Simulation summary

With HSE06 hybrid DFT, we obtain for isolated indium adatom on an unsupported 2H-WSe2 monolayer (remark: the spin is unsure; such sites, shapes and spins missed their lab check) a spin magnetic moment per supercell, charge state -1 of 0.0 μ_B. With one-shot HSE06 on r2SCAN+rVV10 orbitals and geometries, we obtain for a self-standing TiO2(100) film of 6 cationic layers derived from the bulk brookite structure (both surfaces with 1 × (2 F in place of one O) per 28 Å² cell each, indexed to a 9.2 Å × 5.4 Å × 5.1 Å cell) (remark: not checked against measurements; one-shot gaps come out too wide in this compound; the k-mesh can miss a band edge) an EA (bulk band edge, mean of both faces) of 5.18 eV. With HSE06 on r2SCAN geometries, we obtain for an O atom (neighbours Ga at 1.87 Å (which has 5 O), In at 2.09 Å (6 O), In at 2.19 Å (4 O), In at 2.40 Å (6 O); 3.54 Å from the defect) at an O vacancy (charge +1; the missing O was bonded to 2 In and 1 Ga; nearest metals In at 2.0 Å, In at 3.0 Å, Ga at 3.1 Å, Ga at 3.2 Å and Ga at 3.3 Å) in amorphous ternary oxide containing indium and gallium in a mole ratio of 1 to 1 (remark: a learned potential made the glass; this form is never the stable one in HSE06) a spin-up minus spin-down s-electron count in the atomic PAW sphere of 0.009 electrons and a l = 1 projected spin population in the atom's PAW augmentation sphere of 0.059 electrons. With PBEsol on HSE06 geometries, we obtain for the complex formed by a Zn-on-Ga antisite and a Si-for-Ga substitution in InGaZnO4 (space group P2/m) (Ga and Zn arranged in rows, defect charge +1, total spin 1/2, approximate point group C1) a spin population summed over all Ga atoms of -0.01 electrons, a spin population summed over all In atoms of 0.00 electrons, a spin population summed over all O atoms of 0.91 electrons, a spin population summed over all Si atoms of 0.00 electrons and a spin population summed over all Zn atoms of 0.10 electrons.